DFT results

A substitutional niobium impurity at the silicon site in 4H-SiC (4H polytype, charge 0, spin 1/2, on the quasi-cubic site of Si, about C1 symmetry, nucleus: Si with 4 C at 1.86 to 1.90 Å, 3.22 Å from the atom with the most spin) was studied in DD-PBE0 on HSE06 geometries (remark: not fully relaxed), where its net spin on the atom (in its Voronoi cell) equals 0.014 electrons.
Tc on Hf's site in monoclinic HfO2 (P21/c) (charge +2, spin 1/2, about C1 symmetry, nucleus: Hf with 7 O at 2.04 to 2.25 Å, 3.42 Å from the atom with the most spin) was studied in HSE06, where its net spin on the atom (in its Voronoi cell) equals 0.005 electrons, its net p spin on the atom (in its PAW sphere) equals 0.001 electrons and its net d spin on the atom (in its PAW sphere) equals 0.003 electrons.